[PBEsol ΔSCF on r2SCAN geometries] quartz (SiO2) (space group P3_221, #154), gallium substitutional on silicon, charge -1, atom: O with 1 Si at 1.58 Å and 1 Ga at 1.82 Å, 1.8 Å from the defect (remark: such values missed their lab check): core-level O 1s binding-energy shift (relative to the perfect crystal) = -2.26 eV
[r2SCAN ΔSCF on HSE06 geometries] a-Al2O3/a-InGaZnO4 stack, O atom (bonded to 3 Al at 1.79 to 1.81 Å; 2.8 Å from the defect's centre; 1.5 Å into the amorphous Al2O3 from the interface) at an O vacancy with added N (charge -1; 0.1 Å into the amorphous InGaZnO4 from the interface) in a stack (remark: atoms' shifts narrowly missed their lab check; one small model of the interface; includes a wider rearrangement of the stack; the band offset between the layers probably has the wrong sign): core-level O 1s binding-energy shift (relative to the mean line inside the amorphous InGaZnO4 without the defect) = 0.85 eV
[r2SCAN ΔSCF] amorphous InGaZnO4, O atom (of a hydroxyl; neighbours Ga at 1.88 Å (which has 4 O), Ga at 2.06 Å (6 O), In at 2.57 Å (6 O); H at 1.015 Å; 1.01 Å from the defect) at interstitial H (charge -1; as a hydroxyl; nearest metals Ga at 2.4 Å, Ga at 2.5 Å, Ga at 2.7 Å, In at 2.8 Å and Ga at 2.9 Å) (remark: a learned potential made the glass; it may ionize in a larger cell; metals trap two of the electrons, and in HSE06 such forms are almost never as stable as charge +1; without the cell's charged background, about 0.2 eV higher per unit of positive charge): core-level O 1s binding-energy shift (relative to its element's mean in the defect-free film) = 1.34 eV
[LAK ΔSCF on r2SCAN geometries] amorphous oxide with a metal composition of In:Ga:Zn = 3:1:1, O atom (neighbours Ga at 1.86 Å (which has 4 O), In at 2.09 Å (5 O), In at 2.17 Å (6 O), In at 2.60 Å (6 O)), sample 3, generated by quenching, no defect introduced (remark: not checked against measurements; a learned potential made the glass): core-level O 1s binding-energy shift (relative to its element's mean in the defect-free film) = 0.09 eV